At the DFT-LDA level, Ba3NAs (space group Pm-3m) (+0.5% uniaxial strain along [111]) shows an E_strain of 0.145 meV per atom and a uniaxial stress σ (positive in tension) of 0.305 GPa.